compound  space group  system  theory  remark  result
α-cristobalite SiO2(101) with 4.9 single silanols per nm²  -  band of the O-H stretch of OH bonded to Hf and Si (one mode per cell) at the reacting site after the step O-Hf(OMe)3* → O-HfH(OMe)2* + H2C=O (earlier: Hf(OMe)4 monomer binds at O-H and loses OMe as MeOH), 1.6 nm² cell  PBEsol  such values missed their lab check in r2SCAN+rVV10; another conformer than in r2SCAN+rVV10; the product may have lower forms  harmonic vibrational frequency 3560 1/cm
β-Si$_3$N$_4$(0001) with 6.0 NH$_2$/nm² and 6.0 NH/nm²  -  band of the bend of CH bonded to two C and Ru (mixed with the wag of CH2 bonded to two C; the 3rd highest in wavenumber of 7 such; 2 modes per cell) at the reacting site after the step Ru(chd)(CO)3 → Ru(chd)(CO)2* + CO (chd = 1,3-cyclohexadiene), simulation cell of 1.5 nm²  rev-vdW-DF2  such values missed their lab check in r2SCAN+rVV10; the product may have lower forms  intensity-weighted average harmonic wavenumber 1117 1/cm
wurtzite GaN  P6$_3$mc  Al atom occupying a Ga lattice site (AlGa), charge 0, C3v symmetry, local vibrational mode: the highest of 2, 2-fold degenerate, in a phonon gap  PBEsol at r2SCAN's lattice  its lab check passed, but had no case like this  harmonic frequency 382 1/cm
2H-WSe$_2$  -  Mo–H defect pair (Mo$_{\mathrm{W}}$–H$_{\mathrm{i}}$), 2H polytype, at the measured lattice, charge 0, C2v symmetry, local vibrational mode: the highest of 3  HSE06  -  harmonic frequency calculated in the 72-atom host supercell with one k-point 1353 1/cm